First-principles data

Ti3SSe3Te2 [#156]
functional: LDA
near-Fermi-level density of states (DOS, window half-width ≈ 0.2 eV): 0.431 states/eV per atom

L12 Ni3Co, +1.6% (001) biaxial strain
functional: r²SCAN
remark: doubtful: the cells may be in different spin or electronic states, so their differences needn't come from the stated change
near-Fermi-level density of states (DOS, window half-width ≈ 0.2 eV): 1.113 states/eV per atom
Fermi-surface average of vF: 2.795 10⁵ m/s
spin polarization near EF: -76.09 %
max. atomic spin moment ms: 2.050 Bohr magnetons
E(ε) − E(0): 0.112 meV/atom
mean biaxial stress (tension positive): 0.400 GPa
measured: unstrained Ni3Co (Fm-3m): ordered moment 1.9 μB (for Co, neutron diffraction)

nickel germanide [#59], keeping the NiSi lattice
functional: SCAN+rVV10
near-Fermi-level density of states (DOS, window half-width ≈ 0.2 eV): 0.251 states/eV per atom
Fermi-surface average of vF: 6.836 10⁵ m/s

La3Ga [I4/mmm]
functional: BEEF-vdW
near-Fermi-level density of states (DOS, window half-width ≈ 0.2 eV): 1.423 states/eV per atom
Fermi-surface average of vF: 3.321 10⁵ m/s

AlCu3 [P4/mmm]
functional: rSCAN
near-Fermi-level density of states (DOS, window half-width ≈ 0.2 eV): 0.287 states/eV per atom
Fermi-surface average of vF: 10.57 10⁵ m/s

Fe2Zn3 [#164]
functional: r²SCAN
near-Fermi-level density of states (DOS, window half-width ≈ 0.2 eV): 0.508 states/eV per atom
spin polarization near EF: -30.56 %
max. atomic spin moment ms: 2.685 Bohr magnetons

Ca2RhAl3 [#166]
functional: LDA
near-Fermi-level density of states (DOS, window half-width ≈ 0.2 eV): 0.495 states/eV per atom

bcc copper
functional: GGA-PBEsol
near-Fermi-level density of states (DOS, window half-width ≈ 0.2 eV): 0.307 states/eV per atom
Fermi-surface average of vF: 10.86 10⁵ m/s

PbSi3C3Sn [#6], +1% (001) biaxial strain
functional: LDA
near-Fermi-level density of states (DOS, window half-width ≈ 0.2 eV): 0.261 states/eV per atom
E(ε) − E(0): 1.730 meV/atom
mean biaxial stress (tension positive): 2.043 GPa

Pd3In [#221], uniaxial [110] strain of -0.8%
functional: WC
near-Fermi-level density of states (DOS, window half-width ≈ 0.2 eV): 0.803 states/eV per atom
Fermi-surface average of vF: 3.542 10⁵ m/s
E(ε) − E(0): 0.374 meV/atom
uniaxial stress σ (positive in tension): -1.096 GPa

ZnPt2In [#63]
functional: HSE
near-Fermi-level density of states (DOS, window half-width ≈ 0.2 eV): 0.197 states/eV per atom

Zr3CN2 [#8]
functional: TPSS
near-Fermi-level density of states (DOS, window half-width ≈ 0.2 eV): 0.550 states/eV per atom